{"compound": "LiSb3O8", "space_group": "P2_1/c", "system": "substitutional Zn on the Li site (Zn_Li), 1 in 4", "method": "HSE", "remark": "doubtful: it includes the strain energy of another functional's geometry", "energy of substitution [eV]": 1.86}
{"compound": "cubic AlAs", "system": "substitutional Fe on the Al site (Fe_Al), 1 in 27", "method": "r²SCAN", "energy of substitution [eV]": 2.04}
{"compound": "ordered SnS1.5Se0.5", "system": "substitutional Bi on the Se site (Bi_Se) in a sheet, 1 in 6", "method": "r2SCAN+D3(BJ)-ATM", "energy of substitution [eV]": 2.19}
{"compound": "Ru2AlSi", "space_group": "P4/mmm", "system": "Pt substituting for Ru, 1 in 16", "method": "r²SCAN", "remark": "doubtful", "energy of substitution [eV]": -0.62}
{"compound": "Mg3Si2", "space_group": "P4/mbm", "system": "substitutional As on the Si site (As_Si), 1 in 16", "method": "AM05", "remark": "doubtful: it includes the strain energy of another functional's geometry", "energy of substitution [eV]": -0.52}
{"compound": "YNi2Al3", "space_group": "P6/mmm", "system": "substitutional Si on the Al site (Si_Al) (site 1 of 2), 1 in 18", "method": "HSE", "remark": "doubtful: it includes the strain energy of another functional's geometry", "energy of substitution [eV]": 0.01}
{"compound": "Pt5S4Se3Te3", "space_group": "P1", "system": "As substituting for S (site 4 of 4), 1 in 8", "method": "rev-vdW-DF2", "remark": "doubtful: it includes the strain energy of another functional's geometry", "energy of substitution [eV]": 0.45}
{"compound": "BaLa2O4", "space_group": "Fd-3m", "system": "Rb substituting for Ba, 1 in 4", "method": "r2SCAN+rVV10", "energy of substitution [eV]": 4.80}